{"formula": "Pb5Ti5O14", "sg": "P1", "case": "(010) surface", "xc": "PBEsol", "surface energy [J/m²]": 0.72}
{"formula": "B2 RuGa", "sg": "Pm-3m", "case": "(210) surface", "xc": "r2SCAN+rVV10", "surface energy [J/m²]": 2.54}
{"formula": "Hf3SnN2", "sg": "P63/mmc, hexagonal", "case": "(10-12) surface", "xc": "r2SCAN", "surface energy [J/m²]": 1.58}
{"formula": "Ti4NiAg", "sg": "P4/mmm, tetragonal", "case": "(110) surface, no spin", "xc": "r2SCAN", "surface energy [J/m²]": 2.08}